Crystal & Space group & Case & Theory & Remark & Result \\
\hline
cubic indium monophosphide & F-43m, No. 216 & Au interstitial migration, path: the lowest for long-range travel, charge +1 & HSE06 & - & migration energy 0.65 eV \\
AlSc & Pm-3m, No. 221 & unsupported nanowire of diameter 1.08 nm with its axis along [100], made, 16-atom Al$_{8}$Sc$_{8}$ repeat unit, axial transport at 300 K & RPBE on rescaled r²SCAN geometries & not checked against measurements; functionals differ widely on its moments; its moments gain little, and may vanish with more k-points & Sharvin conductance 7.35 G₀; specific ballistic conductance G$_{b}$/A 0.612 ×10¹⁵ S/m²; (G$_{bal}$/A)/(G$_{bal}$/A)_bulk 1.61; conductivity relative to bulk at the same constant relaxation time 1.53 \\
In-Ga-O in the amorphous phase (In:Ga at. ratio 1:2) & - & Ga atom (neighbours O at 1.89, 1.92, 1.97 and 2.13 Å; H at 1.68 Å; nearest metal Ga at 3.02 Å; 1.68 Å from the defect) at an O vacancy with one H 3.6 Å away (charge -1; as H on metal; the missing O was bonded to 1 In and 2 Ga; the metals nearest to the vacant site are In at 1.5 Å, Ga at 1.7 Å, In at 2.5 Å, Ga at 3.0 Å and Ga at 3.3 Å) & r2SCAN & not checked against measurements; a learned potential made the glass; metals trap two of the electrons, and in HSE06 such forms are almost never as stable as charge +1; without the cell's charged background, about 0.2 eV higher per unit of positive charge; with the core hole its sign may differ & initial-state contribution to the Ga 1s binding energy shift from the average over Ga atoms in the defect-free film 0.27 eV; Ga 1s binding energy shift in the initial-state approximation, relative to the same atom without the defect 0.23 eV \\
non-crystalline In–Ga–Zn oxide with [In]:[Ga]:[Zn] = 2:3:1 & - & O atom (bonded to 1 In and 2 Ga; 2.53 Å from the defect) at interstitial H (charge -1; as H on metal; nearest metals In at 1.9 Å, In at 2.0 Å, Ga at 3.0 Å, Ga at 3.2 Å and In at 3.4 Å) & r2SCAN & not checked against measurements; a learned potential made the glass; the structure isn't a minimum in HSE06; usually not the lowest form at this charge; without the cell's charged background, about 0.2 eV higher per unit of positive charge; with the core hole its sign may differ & initial-state contribution to the O 1s binding energy shift from the average over O atoms in the defect-free film -0.70 eV; O 1s binding energy shift in the initial-state approximation, relative to the same atom without the defect -0.32 eV \\